DFT results

Task: estimate the r²SCAN result for F on C's site next to Ge on Si's site in 4H-SiC (space group P63mc) (in its lowest form at each charge) (remark: not checked against measurements).
Answer: ΔV_rel (q = +3, EF = EV) 7.7 Å³, ΔV_rel (q = +3, EF = EC) 8.8 Å³, dE_f/dε_∥ ((001) biaxial strain, tension positive, charge state +3, EF = E_VBM) -321 meV/%, dE_f/dε for uniaxial stress ∥ [100] (ε > 0 in tension, q = +3, EF = E_VBM, min. over orientations) -141 meV/% and formation energy change per unit tensile strain under [100] uniaxial stress, highest value over orientations, q = +3, EF at the valence band maximum -122 meV/%

Task: estimate the r²SCAN result for interstitial zinc (Zn_i) diffusion in Mo2C (space group Pbcn) (setting with a shortest and b longest).
Answer: Bader charge of Zn in the lowest-energy configuration -0.19 e, μ(Zn) in the lowest-energy state 0 μB, defect relaxation volume in the ground state 13.8 Å³, shortest Zn–C interatomic distance in the most stable configuration 2.34 angstrom and shortest Zn–Mo interatomic distance in the most stable configuration 2.36 angstrom

Task: estimate the ωB97M-V/SMD//B3LYP-D4 with no outer waters result for the aqueous conversion of [Sn(H3SiO4)(OH)4(H2O)]⁻ (octahedral, singlet, ligand bound by 1 O, protonated at O ×3) to [Sn(H3SiO4)(OH)4]⁻ (trigonal bipyramidal, singlet, ligand bound by 1 O, protonated at O ×3) (balanced by liquid water; ligand, in any protonation state: silicate) (remark: not checked against measurements).
Answer: standard free energy change ΔG° at 25 °C 5.3 kJ mol⁻¹

Q: What does LDA give for wurtzite-structure AlN containing 16.7 at.% magnesium and 16.7 at.% hafnium relative to total cations (film orientation (0001), 0% biaxial strain, single quasi-random Al32Mg8Hf8N48 supercell, lowest unconstrained path located for switching 48 formula units) (remark: not checked against measurements)?
A: The ΔEsw (switching barrier) is 64.8 meV per formula unit.